- reaction CH2CHC* → CHCHC* + H* on Si-terminated ZrSi2(021) (axes c < a < b): harmonic transition-state theory on RPBE//rev-vdW-DF2 log10 of the forward rate constant in s⁻¹ at 200 °C 2.9, log10 of the forward rate constant in s⁻¹ at 300 °C 4.7, log10 of the forward rate constant in s⁻¹ at 400 °C 5.9, log10 of the site-normalized backward rate constant in s⁻¹ at unit coverages, 300 °C 0.3
- reaction GeF2Br(g) → GeFBr(g) + F(g): PBE0-D3(BJ)//ωB97X-D3(BJ) (remark: not checked against measurements) BDE at 0 K 3.09 eV
- interstitially dissolved F at the Σ3 (112)[1-10] symmetric tilt grain boundary in CsCl-type NiAl, areal solute density 4.98 atoms/nm²: PBEsol + Landauer transport (remark: the same calculation in r2SCAN missed its lab check on pure metals' clean boundaries; the solute changed the boundary's structure; may not be converged) solute-induced increase in specific grain boundary resistance 0.716 fΩ m², Sharvin-corrected specific resistance 0.996 fΩ m², ⟨R⟩, average electron reflection probability 51.1 %, Landauer G/A 0.5130 ×10¹⁵ S/m²
- a-Ta2O5 with an OH site density of 4.7 sites/nm², tricarbonyl(trimethylenemethane)ruthenium adsorbed on a full inhibitor layer of acetylacetone (enol) (bound by Hacac + OH* → C5H7O2* + H2O; 3.1 per nm²), less one molecule per cell,, lateral cell area: 1.27 nm²: transition-state theory on HSE06-D3(BJ)//r2SCAN+rVV10 (remark: not checked against measurements; one patch of a glass that a learned potential made; the slab has a lower form; with estimated vibrations) Arrhenius E_des for intact molecular desorption at 250 °C 0.84 eV, lg(k_des/s⁻¹), molecular desorption, T = 150 °C 7.5, lg(k_des/s⁻¹), molecular desorption, T = 250 °C 9.5, lg(k_des/s⁻¹), molecular desorption, T = 350 °C 10.8